DFT results

| Formula | Space group | Theory | Result |
|---|---|---|---|
| Na2Sc2ZrS6 (sodium scandium zirconium sulfide) | No. 12 | r2SCAN shifted to the HSE06 gap | computed onset above band gap 0.75 eV; onset of direct absorption at 10 per μm 3.22 eV; direct absorption at 589 nm 0.00 per μm; efficiency of an ideal solar cell 0.5 μm thick by direct absorption 2.3 % |
| Cs2Sr2BiSb | P4mm | r2SCAN shifted to the HSE06 gap+SOC | refractive index at long wavelengths 2.53; electronic permittivity 6.42; refractive index at 589 nm 3.23; birefringence at long wavelengths 0.015; birefringence at 589 nm 0.040; onset of direct absorption at 1 per μm 1.74 eV |
| V2Mn3Ga | Cmmm | DFT (r2SCAN) | quadrupole coupling size (Ga) 16.5 MHz; highest NQR line (Ga) 8.35 MHz |
| NaCdGaF6 (sodium cadmium gallium fluoride) | No. 163 | DFT (r2SCAN) | energy above hull 12 meV/atom; cohesive energy 3.95 eV/atom; density 4.57 g/cm³ |
| SrZnIn3 intermetallic | No. 107 | DFT (r2SCAN) | states at the Fermi level per eV per atom of its element (Sr 4d) 0.24; states at the Fermi level per eV per atom of its element (Zn 3d) 0.006; states at the Fermi level per eV per atom of its element (In 5s) 0.044; states at the Fermi level per eV per atom of its element (In 5p) 0.23 |
| La2Pt4In3Sn intermetallic | No. 115 | DFT (r2SCAN) | absorption of a small sphere in water (400 to 700 nm) 24 μm²/μm³; absorption of a small sphere in water (700 to 1350 nm) 5.7 μm²/μm³ |
| NiMn2V3(PO4)6 | R3 | r2SCAN+U | computed least direct gap 1.21 eV |
| NiGaV3Se8 (nickel gallium vanadium selenide) | No. 160 | DFT (r2SCAN) | electrons per atom (filled shells, Ni 3d) 8.6; band centre from the valence band top (filled shells, Ni 3d) -2.79 eV; electrons per atom (filled shells, Ga 4s) 1.1; band centre from the valence band top (filled shells, Ga 4s) -8.02 eV; electrons per atom (filled shells, Ga 4p) 1.7; electrons per atom (filled shells, V 3d) 3.7 |
| YFeAl4 intermetallic | No. 11 | DFT (r2SCAN) | mean Bader basin volume (Y) 15.8 Å³; mean Bader basin volume (Fe) 27.3 Å³; mean Bader basin volume (Al) 15.3 Å³ |
| Y2TiSnO7 | Imma | DFT (r2SCAN) | elastic constant (C44) 113 GPa; elastic constant (C55) 89.4 GPa; elastic constant (C66) 114 GPa |
| CuMn4AlSe8 (copper manganese aluminum selenide) | No. 216 | r2SCAN+SOC | orbital moments (spins along a, Cu) 0.011 μB; orbital moments (spins along a, Mn) 0.015 μB |
| EuAmV2O8 (europium americium vanadium oxide) | No. 119 | DFT (r2SCAN) | states at Fermi level with spin-orbit coupling 0.82 per eV per atom |